Computed values

## VHfS2Te2 in P-6m2, at the lattice parameters of HfMoS2Te2
r²SCAN+rVV10 results
remark: without LO-TO splitting
highest Γ-point phonon frequency: 378 cm-1

## Cu3O in P-31m
r2SCAN results
wavenumber of the lowest-lying optical phonon at the Brillouin zone centre (negative if imaginary): 110.1 cm-1

## In2Mg2O5 in R3m, +3% strain along [0001], no Poisson relaxation
r2SCAN results
average distance from each atom to its closest neighbor: 2.040 angstrom
minimum distance from Mg to its nearest neighbors: 1.995 angstrom
longest Mg bond length in the first coordination shell: 2.071 angstrom

## MgB in R-3m
r2SCAN results
ρλ figure of merit for basal-plane transport: 11.61 10⁻¹⁶ Ω m²
(ρλ)_c: 19.52 10⁻¹⁶ Ω m²

## CuPd in R-3m, at the lattice parameters of PdAg
PBEsol results
density of states within about 0.2 eV of the Fermi energy: 0.556 states/eV per atom
Fermi-surface average of v_F: 5.818 10⁵ m/s
Drude plasma energy ħω_p averaged over directions: 6.102 eV
ω_p (basal plane): 6.360 eV
unscreened plasma frequency along c: 5.550 eV
(ρλ)_avg over directions: 8.622 10⁻¹⁶ Ω m²

## SnNa2Cl6 in P-31m
r²SCAN+D3(BJ)-ATM results
average ε_∞: 2.883
n_avg (long-wavelength limit, mean over directions): 1.698

## ordered SrRu2SiAs0.5P0.5 in Amm2, uniaxially strained by -2% along [010]
r2SCAN results
remark: without LO-TO splitting
highest Γ-point phonon frequency: 406 cm-1

## CuZnCaGe2 in I-4m2
LAK results
ΔH_f: -0.33 eV per atom

## BaSr5SO3Te2 in Cm
r2SCAN results
ΔH_f: -2.41 eV per atom

## AgFeCa2O6 in R-3
CHGNet 0.3.0 (machine-learned potential) results
remark: without LO-TO splitting
highest Γ-point phonon frequency: 579 cm-1

## Cu3Sb in I4/mmm
PBEsol results
ΔH_f: 0.10 eV per atom
experiment: Cu3Sb (phase not stated): formation enthalpy -2.5 kcal/mol (298 K)

## Hf2S in P6_3/mmc, +1.2% equibiaxial strain in (10-10)
LDA results
average volume per atom: 18.6 A^3/atom